Simulation summary

r2SCAN+rVV10 run on Cd14SiTe16 (I-42m, tetragonal), (110) slab (remark: perhaps lowered by a distortion) finished: γ_surf = 0.5 J/m^2